Simulation summary

Ba4 Ca1 Mn2 Mo1 O12 (R3m) was studied in r2SCAN+U, where its shear modulus G equals 28 GPa and its modulus of elasticity in tension equals 77 GPa.

N1 Pb1 Sc3 (Pm-3m) (non-spin-polarized) was studied in r2SCAN+rVV10, where its shear modulus G equals 78.8 GPa and its modulus of elasticity in tension equals 192 GPa.

Within r²SCAN, ferroelectric NaNO2 is found to have a shear modulus G of 13 GPa and a modulus of elasticity in tension of 34 GPa.

Within r²SCAN, SrSn4 (Cmcm) is found to have a shear modulus G of 18 GPa and a modulus of elasticity in tension of 47 GPa.

Within r²SCAN, perovskite DyVO3 is found to have a shear modulus G of 93 GPa and a modulus of elasticity in tension of 242 GPa.

Mo1 Pt1 (Pmma) was studied in r²SCAN, where its shear modulus G equals 150 GPa and its modulus of elasticity in tension equals 385 GPa.

Within r²SCAN, Ca3 Co1 Ir1 O6 (R-3c) is found to have a shear modulus G of 46 GPa and a modulus of elasticity in tension of 124 GPa.

half-Heusler YNiBi was studied in r²SCAN, where its shear modulus G equals 55 GPa and its modulus of elasticity in tension equals 136 GPa.

Within r²SCAN, Ag1 Ba2 In1 O4 (P4/mbm) is found to have a shear modulus G of 26 GPa and a modulus of elasticity in tension of 71 GPa.

Within r2SCAN+rVV10, Sc3Si2 (P4/mbm) is found to have a shear modulus G of 69 GPa and a modulus of elasticity in tension of 167 GPa.

Within r²SCAN, B1 Na1 S2 (R-3c) is found to have a shear modulus G of 7 GPa and a modulus of elasticity in tension of 18 GPa.

Within r²SCAN, Sc7BCl12 (R3) is found to have a shear modulus G of 25 GPa and a modulus of elasticity in tension of 59 GPa.